Calculated properties

Crystal & Space group & System & Functional & Result \\
\hline
Nb-V-Cr-Mn compound Nb$_{4}$VCrMn$_{6}$ & I4/mmm & - & AM05 & density of states within about 0.4 eV of the Fermi level 0.954 states/eV per atom \\
Ti$_{4}$Ta$_{4}$SiGe$_{3}$ & Amm2 & biaxial ε$_{∥}$ = -1.2%, (100) plane & HSE03 & volume 16.5 Å³ per atom \\
LuCuO2 & P63/mmc & -1.5% biaxial strain in the (10-10) plane & SevenNet-l3i5 (machine-learned potential) & energy relative to the unstrained cell 5.472 meV/atom; mean in-plane stress, positive in tension -4.098 GPa \\
GaAl2PSb2 & P3m1 & +2.4% biaxial strain in the (0001) plane & DFT-r2SCAN & calculated band gap 0.00 eV \\
YTlSSe & P-6m2 & -3.6% axial strain in the [0001] direction & LC-ωPBE & lowest optical phonon at the zone centre (negative if imaginary) 37.43 cm⁻¹ \\
ordered Zn$_{0.5}$Cd$_{0.5}$Se & Cm & - & DFT-HSE06 & formation energy -0.80 eV per atom \\
ordered Ba$_{0.5}$Ca$_{0.5}$Se & P6$_{3}$/mmc & cell parameters taken from BaCaS$_{2}$ & DFT-HSE06 & lowest optical phonon at the zone centre (negative if imaginary) 64.77 cm⁻¹ \\
aluminum niobium oxide AlNbO$_{4}$ & I4$_{1}$md & - & AM05 & hole mass (harmonic mean over directions) 1.816 m_e \\
indium aluminum telluride InAlTe$_{3}$ & Cmc2$_{1}$ & - & BEEF-vdW & volume 35.5 Å³ per atom \\
wurtzite BeSe & - & biaxial ε$_{∥}$ = +3%, (11-20) plane & DFT-r2SCAN & strain normal to the (11-20) plane -1.225 % \\
BaMgOS & P6$_{3}$mc & - & DFT-r2SCAN & lowest optical phonon at the zone centre (negative if imaginary) 52.28 cm⁻¹; mean electronic relative permittivity 3.776; long-wavelength refractive index (mean over directions) 1.943; birefringence (extraordinary less ordinary index) -0.083 \\
Pb$_{2}$TeSe$_{6}$ & C2/m & - & M06-SX & calculated band gap 0.00 eV \\
ordered W$_{0.5}$Mo$_{0.5}$Rh$_{3}$ & P-6m2 & - & r²SCAN+SOC & calculated band gap 0.00 eV \\
lithium tin oxide Li$_{2}$SnO$_{3}$ & Cmc2$_{1}$ & - & DSH & calculated smallest direct gap 5.355 eV \\
Pb$_{2}$HgSSe$_{2}$ & Imm2 & - & DFT-PBEsol & density of states within about 0.2 eV of the Fermi level 0.154 states/eV per atom \\
ordered Ga$_{0.25}$Al$_{0.75}$ & Cmmm & - & r²SCAN+SOC & density of states within about 0.2 eV of the Fermi level 0.362 states/eV per atom \\